Simulation summary

1. SiH3Cl* → SiH3* + Cl* step on CsCl-type RuSi(110) with Ru/Si termination and a tmm precoverage of 2.1 nm⁻², 0.97 nm² cell, tmm: trimethylenemethane: harmonic transition-state theory on RPBE//rev-vdW-DF2 (remark: the barrier may be too high, as the path starts above the reactants' lowest state; the path may rise further; only an estimate, as no saddle converged) log₁₀(k_−1/s⁻¹), reverse step, per site with θ = 1 for each reacting adsorbate, T = 300 °C 5.8, log10 of the unblocked reaction probability per gas-surface encounter at 300 °C (no blocking by the layer) -4.0
2. α-alumina (R-3c), Cr incorporated on the Al sublattice, charge -1, spin 2, about C1 symmetry, nucleus: O with 3 Al at 1.80 to 1.91 Å and 1 Cr at 2.02 Å, 2.02 Å from the atom with the most spin: HSE smallest-magnitude principal value of the ¹⁷O hyperfine tensor -3.66 MHz, ¹⁷O A-tensor eigenvalue of intermediate magnitude -4.20 MHz, ¹⁷O principal hyperfine coupling constant (largest in magnitude) -5.32 MHz, core correction A1c to the ¹⁷O Fermi-contact hyperfine coupling 0.77 MHz
3. MgZnO2 (Pmc21) with 6.25% of the O sites occupied by F (2.6×10²¹ cm⁻³), ordered alloy, periodic array of neutral dopants, site beside 2 Mg and 2 Zn, at the undoped r2SCAN lattice, site symmetry m, no spin-orbit coupling: LAK on r2SCAN geometries (remark: the same calculation in HSE06 missed its lab check; another form is close in energy, and other methods may prefer it) calculated dopant-induced band-gap change ΔEg between host-derived band edges -0.112 eV
4. gas-phase reaction TiBr2Cl2 + HCl → TiBrCl3 + HBr: r2SCAN-D4//ωB97X-D3(BJ) (remark: the same calculation in ωB97M-V missed its lab check on activation energies) ΔH‡ (298 K, singlet path, vs. separated reactants) 38.8 kJ mol⁻¹
5. O vacancy plus H close to the interface between amorphous HfO2 and a WS2 monolayer, 1.1 Å into the a-HfO2 from interface 1: r2SCAN+rVV10 (remark: one site in one model; the defect moves or rebonds away from this site; a lower structure may be missing; not checked against measurements) binding energy (positive if bound) relative to interstitial H 5.6 Å into the amorphous HfO2 (Fermi level at the CBM of monolayer WS2) -0.03 eV
6. a-HfO2/a-InGaZn4O7 stack, O atom (bonded to 3 Hf at 2.02 to 2.23 Å; 0.6 Å from the defect's centre; 3.7 Å into the amorphous HfO2 from the interface) at an O vacancy (charge +2; 3.7 Å into the amorphous HfO2 from the interface) in a stack: HSE06 ΔSCF (remark: atoms' shifts narrowly missed their lab check; one small model of the interface; includes a wider rearrangement of the stack; atoms move off their sites; the defect has rebonded away from its first site) defect-induced shift in the O 1s binding energy of the same atom 0.86 eV
7. surface reaction Ir(CH2CHCH2)3_ads → Ir(CH2CHCH2)2(CH2CHCH)_ads + H_ads on Ir(111) with 7.4 × 10¹⁴ cm⁻² of preadsorbed O, supercell area of 1.61 nm²: r2SCAN+rVV10//rev-vdW-DF2 (remark: the same calculation in rev-vdW-DF2 missed its lab check on clean surfaces' barriers; the barrier may be too low, as DFT didn't follow the whole path; any barrier to entering the layer is left out) ETS − E(gas-phase reactant) -0.74 eV
8. OsAl (Pm-3m), free-standing 0.43 nm thick (111) film, 5 atomic layers, both faces Al-terminated: PBEsol + non-self-consistent spin-orbit coupling on rescaled r2SCAN geometries (remark: functionals differ widely on its moments) DOS at EF 0.845 states/(eV atom)
9. gas-phase dissociative electron attachment e⁻ + SbMe2(NEtMe) → SbMe(NEtMe)⁻ + CH3: B2GP-PLYP-D3(BJ)//ωB97X-D3(BJ) (remark: not checked against measurements) 0 K thermochemical threshold energy 1.51 eV
10. a free-standing (011) film of 8 cation layers cut from monoclinic (P21/c) Hf0.5Zr0.5O2, Hf and Zr in alternate planes, with 1 × (O replaced by 2 Cl) on each face per 38 Å² cell: r2SCAN+rVV10 (remark: the same calculation in HSE06 missed its lab check; the k-mesh can miss a band edge) ionization energy (IE) from the bulk VBM to the higher of the two faces' vacuum levels 8.77 eV, ionisation energy from the bulk band edge (face with the lower vacuum level) 8.73 eV
11. amorphous In-Ga-Zn oxide (In:Ga:Zn = 3:2:1), O atom (bonded to 1 In, 1 Ga and 1 Zn; 3.45 Å from the defect) at an O vacancy holding two H (charge +2; as one H on metal and a hydroxyl; the missing O was bonded to 2 In and 2 Ga; nearest metals Ga at 1.7 Å, In at 2.3 Å, In at 2.4 Å, Ga at 2.6 Å and In at 3.5 Å): LAK on r2SCAN geometries (remark: such values missed their lab check; a learned potential made the glass) electric quadrupole coupling constant C_Q of the O-17 nucleus 4.20 MHz
12. h-BN (P63/mmc), Mg on B's site, at the measured lattice, charge +1, spin 1, about C3v symmetry, nucleus: N with 2 B at 1.43 Å and 1 Mg at 1.99 Å, with the most spin, mean of 3 alike: r2SCAN on HSE06 geometries ¹⁴N nuclear quadrupole coupling constant 2.77 MHz, Voronoi atomic spin population ρ 0.528 electrons
13. cubic RuAl (ruthenium aluminide) (Pm-3m), (110) cleavage through a layer of substitutional Al on Ru sites, Al coverage 1.99 nm⁻², or 1 per 4 primitive cells of the plane, charge-neutral cell, cleaved across a 2.11 Å interplanar gap, both faces terminated by Ru and Al: r2SCAN+rVV10 on r2SCAN geometries (remark: not checked against measurements; r2SCAN probably overstates the clean faces' magnetism) change in the work of rigid separation from the pure host value, per aluminum atom -0.87 eV, peak cohesive stress in unrelaxed cleavage, approximated by the stress at r2SCAN's peak-stress opening 34.6 GPa, relative change in peak traction compared with the pure crystal, estimated at the r2SCAN peak opening -5.6 %
14. (100)-oriented Si0.5Ge0.5 in the 2×1 dimer reconstruction with one chemisorbed H at every dimer atom, surface Ge atom (bonded to H and 2 Ge, and to Zn of the adsorbate; 0.1 Å above the adsorbate-free surface's top heavy atom) beside reacted ZnMe2 (split into CH3Zn (on Ge) and CH3 (on Si)), surface coverage 0.82 nm⁻²: r2SCAN ΔSCF on r2SCAN+rVV10 geometries (remark: its lab check passed, but had no case like this; one random arrangement of the alloy; a 3p hole stands in for the 3d one; other products may be lower) Ge 3d5/2 BE (vs. E_vac of the adsorbate-free surface, one-point calibration to experiment) 33.64 eV, ΔBE(Ge 3d5/2) vs. the substrate peak 0.00 eV, initial-state Ge 3d5/2 chemical shift referenced to the substrate signal -0.19 eV, relaxation contribution to the Ge 3d5/2 chemical shift with respect to the substrate peak 0.19 eV
15. low quartz (silica), As–S defect pair (As_Si–S_O), charge 0, spin 1/2, about C1 symmetry, nucleus: Si with 4 O at 1.61 to 1.62 Å, 3.96 Å from the atom with the most spin: HSE (remark: the isotropic part lacks core polarization) weakest principal silicon-29 hyperfine coupling -10.8 MHz, ²⁹Si A-tensor principal component of second-largest magnitude -10.9 MHz, silicon-29 hyperfine interaction along the principal axis of strongest coupling -13.2 MHz
16. amorphous Ga-Zn oxide (Ga:Zn = 5:1), Ga atom (bonded to 5 O; 3.61 Å from the defect) at interstitial H (charge -1; as a hydroxyl; nearest metals Ga at 2.5 Å, Zn at 2.5 Å, Ga at 2.6 Å, Ga at 2.7 Å and Ga at 2.9 Å): r²SCAN (remark: not checked against measurements; a learned potential made the glass; metals trap two of the electrons; without the cell's charged background, about 0.2 eV higher per unit of positive charge; with the core hole its sign may differ) initial-state gallium 1s core-electron binding energy minus its mean value in the film without defects 0.09 eV, initial-state ΔBE(Ga 1s) vs. the same atom without the defect -0.07 eV
17. a-InGaZnO (In:Ga:Zn = 1:3:2), O atom (neighbours Ga at 1.93 Å (which has 4 O), Ga at 1.93 Å (4 O), Zn at 1.99 Å (4 O), Zn at 2.16 Å (4 O); 1.76 Å from the defect) at an O vacancy (charge +2; the missing O was bonded to 1 In, 1 Ga and 2 Zn; nearest metals Ga at 2.0 Å, Zn at 2.1 Å, Zn at 2.5 Å, In at 2.7 Å and Ga at 3.5 Å): r²SCAN (remark: such values missed their lab check; a learned potential made the glass; includes a lasting rearrangement of the glass) electric quadrupole coupling constant C_Q of the O-17 nucleus -3.61 MHz, quadrupole asymmetry parameter η 0.82
18. gaseous Mn(CF3)(CO)4, name: tetracarbonyl(trifluoromethyl)manganese: binary-encounter-Bethe (BEB) theory on Hartree-Fock orbitals with an ωB97M-V threshold (remark: not checked against measurements) Maxwell-averaged electron ionisation rate coefficient ⟨σv⟩ at Te = 2 eV 1.7e-16 m³/s, Maxwell-averaged electron ionisation rate coefficient ⟨σv⟩ at Te = 3 eV 1.4e-15 m³/s, Maxwell-averaged electron ionisation rate coefficient ⟨σv⟩ at Te = 5 eV 1e-14 m³/s, Maxwell-averaged electron ionisation rate coefficient ⟨σv⟩ at Te = 10 eV 7.3e-14 m³/s
19. cubic strontium titanate, C incorporated on the O sublattice, Δμi = 0 for all elements, relative to the elemental phases: r2SCAN with HSE06 band edges (remark: an unsure finite-size correction; not checked against measurements) formation energy ΔEf with the Fermi level at the center of the bandgap 2.58 eV, lowest-formation-energy charge state at midgap 6 e
20. sphalerite zinc selenide, Ag incorporated on the Zn sublattice, total spin moment of 1 μB in the 0 charge state and 0 μB in the -1 charge state: HISS (remark: such barriers missed their lab check, and real ones can be far lower) Marcus barrier height for hole trapping at the defect with charge -1 0.08 eV
21. wurtzite Al0.75Sc0.25N with O on 6.25% of the anion sites and compensating vacancies on 2.08% of the cation sites, (0001) film at +1% biaxial strain, one quasi-random Al35Sc12N45O3 cell, lowest unconstrained path found for polarization reversal in 48 formula units: r²SCAN (remark: not checked against measurements) polarization switching barrier 61.7 meV per formula unit
22. non-crystalline In-Ga oxide of metal composition In:Ga = 2:1, Ga atom (neighbours O at 1.82, 1.82, 1.89 and 1.89 Å; nearest metal In at 3.14 Å; 2.32 Å from the defect) at interstitial H (charge +1; as a hydroxyl; nearest metals Ga at 2.3 Å, In at 2.4 Å, Ga at 2.6 Å, In at 3.0 Å and In at 3.4 Å): LAK on r2SCAN geometries (remark: such values missed their lab check; a learned potential made the glass) ⁷¹Ga quadrupole coupling C_Q (eQV_zz/h) -20.5 MHz, quadrupole asymmetry parameter η 0.19
23. non-crystalline HfO2 on top of a single WSe2 monolayer, O atom (bonded to 3 Hf at 1.97 to 2.20 Å; 5.0 Å from the defect's centre; 3.3 Å into the amorphous HfO2 from the interface) at a Se vacancy with added 2 F (charge -2; 1.2 Å into the monolayer WSe2 from the interface) in a stack: HSE06 ΔSCF on HSE06+D3(BJ) geometries (remark: atoms' shifts narrowly missed their lab check; one small model of the interface) O 1s chemical shift from the average binding energy in the bulk-like region of the amorphous HfO2 in the absence of the defect -0.22 eV
24. (V_N + H) near the interface of polar-oriented GaN with overlying Si3N4, 3.9 Å into the GaN from its (0001) gallium-face interface with Si3N4 (interface 1): HSE (remark: one site in one model; this method missed its lab check) isotropic part of the 69Ga hyperfine tensor at the atom with the largest spin, charge state -1 2008.1 MHz